Computed values

formula & symmetry & system & functional & remark & photon energy at which absorption reaches 1 per μm [eV] \\
\hline
monoclinic GaAl$_2$Sb$_3$ & Cc & gap: HSE06, wavelength: 1550, thickness: 500 & r²SCAN with independent particles and HSE06's gap, where absorption reaches 1 per μm & - & 1.84 \\
tetragonal Al$_2$SiTe & I$\bar{4}$2d & gap: HSE06, wavelength: 589, thickness: 500 & r²SCAN with independent particles and HSE06's gap, where absorption reaches 1 per μm & 0.93 eV above the gap & 2.52 \\
Ge4TeS3 & P-1 & gap: HSE06, wavelength: 589, thickness: 500 & r²SCAN+rVV10 with independent particles and HSE06's gap, where absorption reaches 1 per μm & by direct transitions alone, 0.13 eV above the indirect gap & 1.49 \\
tetragonal AuInSe$_2$ & I$\bar{4}$2m & gap: HSE06, wavelength: 248, thickness: 500 & r²SCAN with independent particles and HSE06's gap, where absorption reaches 1 per μm & by direct transitions alone, 0.42 eV above the indirect gap & 2.76 \\
Ba3MgTa2O9 & P-3m1 & gap: HSE06, wavelength: 589, thickness: 500 & r²SCAN with independent particles and HSE06's gap, where absorption reaches 1 per μm & by direct transitions alone, 0.34 eV above the indirect gap & 5.25 \\
BaBiO(BO3) & Pnma & - & r²SCAN with independent particles and HSE06's gap, where absorption reaches 1 per μm & by direct transitions alone, 0.29 eV above the indirect gap & 5.32 \\
starovaite (KCu$_5$V$_3$O$_{13}$) & - & - & r²SCAN+U with independent particles and r²SCAN+U's gap, where absorption reaches 1 per μm & by direct transitions alone, 0.17 eV above the indirect gap & 1.98 \\
orthorhombic silicon disulfide & Fdd2 & gap: HSE06, wavelength: 589, thickness: 500 & r²SCAN with independent particles and HSE06's gap, where absorption reaches 1 per μm & by direct transitions alone, 0.15 eV above the indirect gap & 4.38 \\